According to r2SCAN meta-GGA, monoclinic Bi4HgAu5Cs5 [P2/c] has a density ρ of 7.05 g/cm3, an energy relative to competing phases of 31 meV per atom and a cohesive energy of 2.40 eV per atom.